First-principles data

Ba₄IrGa in C2/c, No. 15
functional: r²SCAN
DOS at the Fermi level: 0.38 per eV per atom

Mg₅MoRh₆ in Immm, No. 71
functional: r²SCAN
DOS at the Fermi level: 0.37 per eV per atom

Sc2CoRh in P4/mmm
functional: r²SCAN
DOS at the Fermi level: 0.32 per eV per atom

Ba₂PdZn in R3m, No. 160
functional: r2SCAN+rVV10
DOS at the Fermi level: 0.57 per eV per atom

CoNiCu₂ in R3m, No. 160
functional: r²SCAN
DOS at the Fermi level: 0.60 per eV per atom

Pt₉Cu₂Zn in P4/mmm, No. 123
functional: r²SCAN
DOS at the Fermi level: 0.75 per eV per atom

CrPt₈Cu₂ in C2/m, No. 12
functional: r²SCAN
DOS at the Fermi level: 0.87 per eV per atom

Sc₄Cu₂In₅ in P2/m, No. 10
functional: r²SCAN
DOS at the Fermi level: 0.49 per eV per atom

VRhPdZn in P4mm, No. 99
functional: r²SCAN
DOS at the Fermi level: 0.44 per eV per atom

La₄Cd₂TlIn in R3̄m, No. 166
functional: r²SCAN
DOS at the Fermi level: 0.52 per eV per atom

PtAu₂ in R3̄m, No. 166
functional: r²SCAN
DOS at the Fermi level: 0.40 per eV per atom

Hg₂ZnO₃ in Cmc2₁, No. 36
functional: r²SCAN
DOS at the Fermi level: 0.022 per eV per atom